Calculated properties

Calculations on Li2Be2CS (P4mm) with PBE+D3(BJ) yield a theoretical energy band gap of 1.51 eV.
With mBJ, we obtain for Pb2ZrSnO6 (Pmm2) a theoretical energy band gap of 3.47 eV.